RbHS(010) surface [P2_1/m], 20.2 Å thin film by HLE17 → conduction band minimum below the vacuum level 1.69 eV
ZnMnCr2F8(100) surface [C2/m], 10.2 Å thin film by HISS (remark: not the ground state) → largest local magnetic moment (spin contribution) 4.425 μB
ZnRh3Hf4 [I4/mmm] by SevenNet-l3i5 (machine-learned potential) → volume per atom 17.8 Å3/atom
ZnCo3Sc4 [P4/mmm], Al-on-Zn substitution (Al(Zn)), substituted fraction x = 1/4 by DFT (r2SCAN) → cell parameter a 3.183 Å, lattice constant c 12.94 Å, mean dopant–neighbour distance over the 14 closest atoms 3.041 Å, relative change in mean atomic volume 0.466 %
Nb2TiGe [Cmcm] by r2SCAN+D3(BJ)-ATM → volume per atom 16.5 Å3/atom
ZnPS3, neutral P vacancy (V(P)) in a sheet, calculated in a cell of 30 atoms by DFT-PBEsol (remark: doubtful) → conduction band minimum below the vacuum level 4.82 eV
Al2Ga2SrBa [P4mm], neutral Ga vacancy (V(Ga)) (site 1 of 2), 24-atom supercell, elemental reference states by DFT (LDA) (remark: doubtful: it includes the strain energy of another functional's geometry) → formation energy 1.96 eV
Sr2RuCo3Ge4 [C222], Pb substituting for Ge (next to 4 Co), 1 in 12 by DFT (r2SCAN) → cell parameter a 5.804 Å, cell parameter along the b axis 5.808 Å, lattice constant c 10.88 Å, mean dopant–neighbour distance over the 4 closest atoms 2.558 Å, relative change in mean atomic volume 2.364 %